Calculated properties

Within GGA-PBEsol, orthorhombic tantalum(V) nitride (+0.5% biaxial strain in the (100) plane) is found to have a calculated energy band gap of 1.15 eV.
Au1 Bi1 O1 Se1 (space group P4/nmm) (on the lattice of AgBiOSe) was studied in GGA-PBEsol, where its calculated energy band gap equals 0.00 eV.
Within MN15, Ba4 Li1 Nb2 O12 Ta1 (space group I4/mmm) is found to have a calculated energy band gap of 5.94 eV.
Within r²SCAN, ordered Si2.5Ge0.5C2 (space group Imm2) (-2% uniaxial strain along [100]) is found to have a calculated energy band gap of 0.00 eV.
As3 Ga1 In3 P1 (space group Cm) (-1% biaxial strain in the (001) plane) was studied in BEEF-vdW, where its calculated energy band gap equals 0.00 eV.
Within rVV10, C26H12Te8 (space group P-1) is found to have a calculated energy band gap of 1.15 eV.
Within HSE06+D3(BJ), C6H16Al2Cl4N2 (space group P-1) is found to have a calculated energy band gap of 6.99 eV.
Within OFR2, La2 Li1 Nb1 O6 (space group P21/c) (-0.5% uniaxial strain along [001]) is found to have a calculated energy band gap of 3.54 eV.
Br4 C6 O6 Ru2 (space group C2/m) was studied in HSE06+D3, where its calculated energy band gap equals 3.55 eV.
Within r2SCAN0, Ba2 O6 Sn1 Ti1 (space group P4/mmm) (P4/mmm order with 67% unlike pairs) is found to have a calculated energy band gap of 5.21 eV.
Within HSE, Ir8 Mn1 (space group I4/mmm) is found to have a calculated energy band gap of 0.00 eV.
Ca1 Hf1 Na2 Te4 (space group P2/m) was studied in DD-PBE0, where its calculated energy band gap equals 0.96 eV.
Within DFT-LDA, C1 F1 O3 Rb1 Zn1 (space group P-6m2) is found to have a calculated energy band gap of 0.78 eV.
rock salt thallium(I) chloride was studied in GW (G₀W₀@r2SCAN), where its calculated energy band gap equals 3.74 eV. Experiment gives TlCl (Pm-3m) a band gap of 3.22 eV (indirect).
Within MGGAC, ScIn2Te4 (space group R-3m) is found to have a calculated energy band gap of 0.00 eV.
Within HSE, Pd2HfGe2 (space group I4/mmm) is found to have a calculated energy band gap of 0.00 eV.